Computed values

r2SCAN run on Ba2Pd7Hg3O14 [C2/m], tin-for-palladium substitution (site 4 of 4), sublattice concentration 1/7 finished: density of states N(E) averaged over approximately EF ± 0.4 eV = 0.200 states/eV per atom
r2SCAN+rVV10 run on PtPdNi2Si4 [Pm], neutral silicon antisite on the platinum site, 32-atom supercell finished: density of states N(E) averaged over approximately EF ± 0.4 eV = 0.328 states/eV per atom